Calculated properties

crystal & case & functional & remark & quadrupole coupling C_Q of ²H [MHz] & field-gradient asymmetry η \\
\hline
amorphous oxide of In and Ga in the atomic ratio 1:2 & H atom (neighbours Ga at 1.53 Å (which has 4 O), In at 2.26 Å (3 O); nearest O at 2.44 and 2.54 Å) at an O vacancy holding one H (charge -1; as H on metal; the missing O was bonded to 1 In and 3 Ga; nearest metals In at 2.0 Å, Ga at 2.1 Å, Ga at 2.2 Å, Ga at 2.4 Å and Ga at 3.2 Å) & r²SCAN & such values missed their lab check, which had only other elements; a learned potential made the glass; metals trap two of the electrons, and in HSE06 such forms are almost never as stable as charge +1 & 0.083 & 0.06 \\
amorphous In-Ga-Zn oxide (In:Ga:Zn = 10:1:1) & H atom (neighbours In at 1.90 Å (which has 4 O), In at 2.12 Å (5 O); nearest O at 2.78 and 2.99 Å) at an O vacancy holding one H (charge +1; as H on metal; the missing O was bonded to 3 In; nearest metals In at 2.1 Å, In at 2.2 Å, In at 2.3 Å, In at 3.5 Å and In at 3.8 Å) & r²SCAN & such values missed their lab check, which had only other elements; a learned potential made the glass & 0.043 & 0.35 \\